Calculated properties

Li$_{2}$CdSn$_{2}$ (space group I4$_{1}$/amd) was studied in r²SCAN+rVV10, where its modulus of rigidity (G) equals 25 GPa and its tensile modulus equals 64 GPa.